First-principles data

compound; case; theory; remark; result
cleavage of the In–P bond by HBr in water for the In(OH)2(H2O)-PH2 cluster model of InP; 1 M pre-complexed etchant, +3 explicit H2O, new metal-ligand bond forms first; PBE0-D3(BJ)/SMD//B3LYP-D4; "this method missed its lab check; includes the metal's uptake of water; the metal may hold too few waters"; "G(reactant complex) − G(separated reactants) at 25 °C -51.1 kJ mol⁻¹; ΔG_TS1 relative to the sum of the isolated reactants (In–Br bond making, T = 25 °C) -35.7 kJ mol⁻¹; G(intermediate) − G(separated reactants) at 25 °C (bond intact, new non-aqua ligand on the metal) -67.5 kJ mol⁻¹; Gibbs energy of the second transition state relative to the separated reactants (In-O forms, In-P breaks and H transfer, 25 °C) 62.9 kJ/mol; Gibbs free energy of the product complex relative to the separated reactants at 25 °C -26.5 kJ mol⁻¹"
aqueous cleavage of the Si-H bond of SiH(SiH3)2-H (a cluster model of silicon) by water (helped by F⁻); extra explicit waters: 3, etchant: 1 M, mechanism: associative; r2SCAN-D4/SMD//B3LYP-D4; this method missed its lab check; "G(reactant complex) − G(separated reactants) at 25 °C 28.7 kJ mol⁻¹; free energy of TS1 with respect to the isolated reactants at 25 °C (Si–O formation with 2 H transfers) 89.0 kJ mol⁻¹; free energy of the adduct intermediate relative to the isolated reactants at 25 °C 92.3 kJ mol⁻¹; free energy of the second transition state (Si–H bond breaking with 2 hydrogen transfers) with respect to the isolated reactants at 25 °C 95.1 kJ mol⁻¹; Gibbs free energy of the product complex relative to the separated reactants at 25 °C -28.1 kJ mol⁻¹"
aqueous-phase, H2PO4⁻-mediated Si–N hydrolysis of the SiN_x cluster model Si(OH)3-NHSiH3; extra explicit waters: 3, etchant: 1 M, mechanism: associative; r2SCAN-D4/SMD//B3LYP-D4; this method missed its lab check; "G(reactant complex) − G(separated reactants) at 25 °C 0.1 kJ mol⁻¹; ΔG_TS1 relative to the sum of the isolated reactants (Si–O bond making, T = 25 °C) 47.5 kJ mol⁻¹; relative Gibbs energy of intermediate 1 (adduct, 25 °C, separated reactants = 0) 30.0 kJ mol⁻¹; Gibbs free energy of the second intermediate (adduct) relative to the separated reactants at 25 °C 14.7 kJ mol⁻¹; relative Gibbs energy of TS3 (Si-N scission, 25 °C, separated reactants = 0) 27.7 kJ mol⁻¹; Gibbs free energy of the product complex relative to the separated reactants at 25 °C -36.0 kJ mol⁻¹"
aqueous cleavage of the Si-Ge bond of Si(OSiH3)(GeH3)2-GeH3 (a cluster model of SiGe under its native oxide) by F⁻; extra explicit waters: 3, etchant: 1 M, mechanism: associative; r2SCAN-D4/SMD//B3LYP-D4; this method missed its lab check; "G(reactant complex) − G(separated reactants) at 25 °C 35.0 kJ mol⁻¹; ΔG_TS1 relative to the sum of the isolated reactants (Si–F bond making, T = 25 °C) 64.9 kJ mol⁻¹; relative Gibbs energy of intermediate 1 (adduct, 25 °C, separated reactants = 0) 36.0 kJ mol⁻¹; ΔG of the second intermediate vs. separated reactants (bond broken, new group bound to the center, 25 °C) 46.1 kJ mol⁻¹; G_rel of TS3 (Si–O formation + H transfer, 25 °C, zero at isolated reactants) 53.4 kJ mol⁻¹; Gibbs free energy of the product complex relative to the separated reactants at 25 °C -39.2 kJ mol⁻¹"
cleavage of the In–N bond by HCl in water for the InCl2(H2O)-NH2 cluster model of InN; 1 M pre-complexed etchant, +3 explicit H2O, new metal-ligand bond forms first; LC-ωPBE-D3(BJ)/SMD//B3LYP-D4; "this method missed its lab check; includes the metal's uptake of water; the metal may hold too few waters"; "G(reactant complex) − G(separated reactants) at 25 °C -52.7 kJ mol⁻¹; ΔG_TS1 relative to the sum of the isolated reactants (In–Cl bond making, T = 25 °C) -28.2 kJ mol⁻¹; G(intermediate) − G(separated reactants) at 25 °C (bond intact, new non-aqua ligand on the metal) -58.7 kJ mol⁻¹; ΔG of TS2 vs. separated reactants (In–N cleavage, 25 °C) -7.9 kJ mol⁻¹; Gibbs free energy of the product complex relative to the separated reactants at 25 °C -42.4 kJ mol⁻¹"
hydrolysis of the Si–N bond in the silicon nitride cluster model Si(NH2)2(OH)-NHSiH3 by water in aqueous solution; associative pathway in pure water, 3 extra explicit H2O; ωB97M-V/C-PCM//B3LYP-D4; this method missed its lab check; "G(reactant complex) − G(separated reactants) at 25 °C 35.6 kJ mol⁻¹; ΔG_TS1 relative to the sum of the isolated reactants (Si–O bond making, T = 25 °C) 70.3 kJ mol⁻¹; relative Gibbs energy of intermediate 1 (adduct, 25 °C, separated reactants = 0) 68.7 kJ mol⁻¹; Gibbs free energy of the second intermediate (adduct) relative to the separated reactants at 25 °C 0.7 kJ mol⁻¹; G(TS3, H transfer) − G(isolated reactants) at 25 °C 36.8 kJ mol⁻¹; Gibbs free energy change for forming the third intermediate (adduct) from the isolated reactants at 25 °C 37.1 kJ mol⁻¹"
the aqueous oxidation of the Ge-H bond of Ge(SiH3)(OH)2-H (a cluster model of SiGe) by HO2⁻; 3 further explicit waters, etchant at 1 mol/L, one-step oxidation; ωB97M-V/SMD//B3LYP-D4; this method missed its lab check; "G(reactant complex) − G(separated reactants) at 25 °C 14.2 kJ mol⁻¹; Gibbs free energy of the product complex relative to the separated reactants at 25 °C -369.9 kJ mol⁻¹"
wet-chemical oxidation of the Si-H bond in Si(OH)3-H with aqueous PAA (peracetic acid); 1 M etchant, +3 explicit H2O, multi-step oxidation; ωB97M-V/C-PCM//B3LYP-D4; this method missed its lab check; "G(reactant complex) − G(separated reactants) at 25 °C 18.1 kJ mol⁻¹; relative Gibbs energy of intermediate 1 (adduct, 25 °C, separated reactants = 0) 70.3 kJ mol⁻¹; Gibbs free energy change from the isolated reactants to the second transition state (involving 2 H transfers) at 25 °C 80.4 kJ mol⁻¹; Gibbs free energy of the second intermediate (adduct) relative to the separated reactants at 25 °C 46.3 kJ mol⁻¹; Gibbs free energy of the product complex relative to the separated reactants at 25 °C -437.1 kJ mol⁻¹"
aqueous oxidation of the Si-Si bond of Si(AsH2)(SiH3)(OH)-SiH3 (a cluster model of silicon with arsenic) by peracetic acid; 1 M etchant, +3 explicit H2O, multi-step oxidation; PBE0-D3(BJ)/SMD//B3LYP-D4; this method missed its lab check; "G(reactant complex) − G(separated reactants) at 25 °C 12.0 kJ mol⁻¹; relative Gibbs energy of TS1 (Si-O bond forming and H transfer, 25 °C, separated reactants taken as zero) 73.8 kJ mol⁻¹; free energy of the adduct intermediate relative to the isolated reactants at 25 °C 67.6 kJ mol⁻¹; Gibbs free energy of TS2 (Si–O bond formation, Si–Si and O–O bond cleavage) relative to the separated reactants at 25 °C 76.5 kJ mol⁻¹; Gibbs free energy of the product complex relative to the separated reactants at 25 °C -483.7 kJ mol⁻¹"
aqueous cleavage of the Hf-O bond of Hf(OH)3-OY(OH)2(H2O) (a cluster model of doped or mixed HfO2) by F⁻; plus 3 explicit H2O, etchant conc. 1 M, route beginning with attachment of the incoming group to the metal; r2SCAN-D4/SMD//B3LYP-D4; "this method missed its lab check; includes the metal's uptake of water; the metal may hold too few waters; forms with a further bridge, which can be much lower, were left out"; "G(reactant complex) − G(separated reactants) at 25 °C -61.3 kJ mol⁻¹; ΔG_TS1 relative to the sum of the isolated reactants (Hf–F bond making, T = 25 °C) -37.9 kJ mol⁻¹; G(intermediate) − G(separated reactants) at 25 °C (bond intact, new non-aqua ligand on the metal) -104.0 kJ mol⁻¹; ΔG of TS2 vs. separated reactants (Hf–O cleavage, 25 °C) -52.4 kJ mol⁻¹; Gibbs free energy of the product complex relative to the separated reactants at 25 °C -62.9 kJ mol⁻¹"
the aqueous oxidation of the Si-H bond of Si(GeH3)(OH)2-H (a cluster model of SiGe) by HO2⁻; 3 further explicit waters, etchant at 1 mol/L, multistep oxidation; ωB97M-V/C-PCM//B3LYP-D4; this method missed its lab check; "G(reactant complex) − G(separated reactants) at 25 °C -21.2 kJ mol⁻¹; ΔG_TS1 relative to the sum of the isolated reactants (Si–O bond making, T = 25 °C) 10.6 kJ mol⁻¹; free energy of the adduct intermediate relative to the isolated reactants at 25 °C -10.8 kJ mol⁻¹; ΔG(TS2) vs. separated reactants (H–O forming, Si–H and O–O breaking, 25 °C) 37.9 kJ mol⁻¹; Gibbs free energy of the product complex relative to the separated reactants at 25 °C -468.0 kJ mol⁻¹"
aqueous oxidation of the Ge-H bond of GeH(GeH3)2-H (a cluster model of germanium) by H2O2 with F⁻; 3 extra waters included explicitly, relative to the preassociated etchant at 1 M, single-step oxidation path; ωB97M-V/C-PCM//B3LYP-D4; this method missed its lab check; "G(reactant complex) − G(separated reactants) at 25 °C 34.2 kJ mol⁻¹; Gibbs free energy of the product complex relative to the separated reactants at 25 °C -320.0 kJ mol⁻¹"